Computed values

Sn₂TeS₆ (space group P-31m, #162), atomically thin sheet, 1L nanosheet by r2SCAN+D3(BJ) → formation energy from the elements -0.32 eV atom⁻¹
MgHg₄SeTe₄(100) slab (space group Imm2, #44), thickness t = 4.6 Å by AM05 → IP 5.20 eV
InRhO₃ perovskite(001) slab, thickness t = 10.5 Å by DFT-HSE06 → surface energy σ 1.57 J m-2
BeZnS₂ (beryllium zinc sulfide) (space group Pna2₁, #33), neutral point defect Va_{Be}, 32-atom supercell by DFT-HSE06 → calculated largest eigenvalue gap in the neighborhood of the Fermi level 3.996 eV, calculated HOMO-LUMO gap 0.000 eV, total magnetic moment per cell 2 μ_B, largest local magnetic moment (spin contribution) 0.317 μ_B
InGaB4As6 (space group Cm) by SCAN (remark: doubtful: it includes the strain energy of another functional's geometry) → formation energy from the elements 0.00 eV atom⁻¹
PtNb2Se6 (space group C2/m), sheet, 2 layers by rVV10 → cleaving energy 0.48 J m-2
Pd-Au-In compound PdAu₃In₂ (space group C2/m, #12), (100) surface, thickness t = 5.9 Å by DFT-r2SCAN → DOS within ~0.2 eV of E_F 0.282 states/eV per atom
SnPtS₂Te₂ (space group Pm, #6), neutral point defect Sᵢ, 24-atom supercell by r2SCAN0+SOC → calculated largest eigenvalue gap in the neighborhood of the Fermi level 1.258 eV, calculated HOMO-LUMO gap 1.258 eV
yttrium selenide fluoride (YSeF) (space group P6₃/mmc, #194) by DFT (LDA) → calculated direct gap E_g,dir 1.657 eV
fcc neptunium dihydride by DFT-PBEsol (remark: not the ground state) → B_0 79 GPa
Hf-Ir-Co-Al compound HfIrCoAl (space group F-43m, #216) by DFT-HSE06 → magnetic moment 0.25 μ_B/atom
brucite-type H₂CoO₂, atomically thin sheet, thickness of 4 layers by r2SCAN+rVV10 → work function Φ 1.85 eV
chalcopyrite CGSe, point defect Ta_{Ga}, on 1 of 10 sublattice sites by SevenNet-0 (machine-learned potential) → ΔE_sub 1.14 eV
KAg2 (space group P63/mmc), Rb substituting for K, 1 in 12 by DFT-r2SCAN → DOS within ~0.4 eV of E_F 0.290 states/eV per atom
SrBiO₃ (strontium bismuth oxide) (space group R-3, #148), (11-20) surface, thickness t = 9.1 Å by DFT-PBEsol → surface energy σ 0.59 J m-2
TaPd (space group P4/nmm), (100) surface, 4.9 Å film by DFT-HSE06 → work function Φ 4.07 eV